First-principles data

Ba3InRhO6 [R-3c]; HSE06; computed band gap Eg 3.42 eV
YPdPtIn [P-3m1]; r2SCAN; Vzz(Y) -3.92 ×10²¹ V/m²; quadrupole asymmetry parameter for yttrium 0.00; Vzz(Pd) -4.62 ×10²¹ V/m²; quadrupole asymmetry parameter for palladium 0.00; absolute value of eQV_zz/h at the palladium nucleus 73.7 MHz; highest nuclear quadrupole resonance frequency of palladium 22.1 MHz
ordered Ba0.5Ca2.5Zn2 [P4/mmm]; r2SCAN; average volume per atom 29.3 Å^3/atom
K3TmBi2S6 [C2/m]; HSE06 (remark: 4f levels left out); computed smallest valence-to-conduction band separation at the same k-point 2.81 eV
BaAc2NpN5 [Immm]; r2SCAN; density of states effective mass for electrons 7.0 m0; conduction-band effective DOS at room temperature 4.7e+20 cm⁻³; E_CB2 − E_CB1 0.41 eV; hole eff. mass 0.74 m0; hole density-of-states effective mass 0.90 m0; effective density of states in the valence band at room temperature 2.1e+19 cm⁻³
LaAu2GaGe [P4/nmm]; r2SCAN; interband contribution to ε2 at 0.5 eV 52; interband contribution to ε2 at 0.75 eV 33; interband contribution to ε2 at 1 eV 23; interband contribution to ε2 at 1.25 eV 16; interband contribution to ε2 at 1.5 eV 14; interband contribution to ε2 at 2 eV 17
K2Am2Ti3O10 [Fmm2]; HSE06; computed smallest valence-to-conduction band separation at the same k-point 2.77 eV
AuInTe2 [Pbcn]; r2SCAN+rVV10; Bader partial charge averaged over Au sites -0.27 e; Bader partial charge averaged over In sites 0.81 e; Bader partial charge averaged over Te sites -0.27 e